ordered Ge0.75Si0.25 (R3m) (-1% (0001) biaxial strain) was studied in Tersoff (force field), where its energy relative to the unstrained cell equals 2.697 meV/atom and its mean in-plane stress, positive in tension equals -1.995 GPa. Within MACE-MPA-0 (machine-learned potential), TiAu2 (I4/mmm) (-2.4% (100) biaxial strain) is found to have an energy relative to the unstrained cell of 9.637 meV/atom and a mean in-plane stress, positive in tension of -2.769 GPa. Al5P3Sb2 (R3m) (-1.5% biaxial strain in the (10-10) plane) was studied in r2SCAN+D3(BJ), where its energy relative to the unstrained cell equals 5.219 meV/atom and its mean in-plane stress, positive in tension equals -2.389 GPa. Cu2CdGeS2Se2 (Fmm2) (-2.4% (001) biaxial strain) was studied in PET-OMAD-S (machine-learned potential), where its energy relative to the unstrained cell equals 5.834 meV/atom and its mean in-plane stress, positive in tension equals -1.909 GPa. Fr4Na4Te3Se (I4mm) (+3% uniaxial strain along [110], other dimensions held) was studied in r2SCAN+D3(BJ), where its energy relative to the unstrained cell equals 3.360 meV/atom and its uniaxial stress, positive in tension equals 0.886 GPa. Within rigid-ion Morse (force field), SrTiSi2O7 (Cmcm) (under uniaxial strain of +0.75% in the [001] direction) is found to have an energy relative to the unstrained cell of 0.607 meV/atom and a uniaxial stress, positive in tension of 2.063 GPa. MgCd2Zn2S5 (Imm2) (+0.5% biaxial strain in the (001) plane) was studied in PBEsol, where its energy relative to the unstrained cell equals 0.215 meV/atom and its mean in-plane stress, positive in tension equals 0.313 GPa. Within PBEsol, Pt6CdAg3 (Pm) (+1.5% biaxial strain in the (010) plane) (remark: doubtful) is found to have an energy relative to the unstrained cell of 7.684 meV/atom. Within LDA, AlBAs2 (P-4m2) (under uniaxial strain of -1.6% in the [001] direction) is found to have an energy relative to the unstrained cell of 2.284 meV/atom and a uniaxial stress, positive in tension of -2.483 GPa. Within PBEsol, La2Pd2O5 (P42/m) (strained +3% in shear between [001] and [110]) is found to have an energy relative to the unstrained cell of 1.982 meV/atom and a shear stress of 1.541 GPa. Within SevenNet-0 (machine-learned potential), MnIn (P6/mmm) (under uniaxial strain of -1% in the [11-20] direction) is found to have an energy relative to the unstrained cell of 0.545 meV/atom and a uniaxial stress, positive in tension of -0.882 GPa. BeZn4S5 (I-4m2) (+2.4% biaxial strain parallel to (001), zero out-of-plane strain) was studied in PET-OMAD-S+D3(BJ) (machine-learned potential), where its energy relative to the unstrained cell equals 10.99 meV/atom and its mean in-plane stress, positive in tension equals 3.957 GPa. cubic diamond (C) (strained +1.12% in shear between [001] and [110]) was studied in LDA, where its energy relative to the unstrained cell equals 1.280 meV/atom and its shear stress equals 6.647 GPa. wurtzite CdS (under uniaxial strain of +2% in the [0001] direction) was studied in LDA, where its energy relative to the unstrained cell equals 2.183 meV/atom and its uniaxial stress, positive in tension equals 1.462 GPa. Within LDA, Rb2CdF4 (I4/mmm) (+1.6% biaxial strain in the (001) plane) is found to have an energy relative to the unstrained cell of 2.840 meV/atom and a mean in-plane stress, positive in tension of 1.577 GPa. tungstenite (WS2) (P63/mmc) (-1% (0001) biaxial strain) was studied in GFN1-xTB (tight binding) (remark: doubtful: it relaxed to a cell whose proportions differ from the given one's by over 8%), where its energy relative to the unstrained cell equals 2.601 meV/atom and its mean in-plane stress, positive in tension equals -2.466 GPa.